Within a mean-field microkinetic model on optB88-vdW//rev-vdW-DF2 (worse than guessing on published processes), thermal ALD of tungsten films on W(110) from WOCl4, with (CH3)3CNH2 as the second reactant (doses: 10 Pa for 2 s then 100 Pa for 10 s, with 5 s purges) (remark: this model missed its lab check; no growth of W; that may be false, as this functional puts deposition too far uphill) is found to have a net W atom uptake per ALD cycle at 100 °C of 0.00 atoms/nm² and a net W atom uptake per ALD cycle at 400 °C of 0.00 atoms/nm².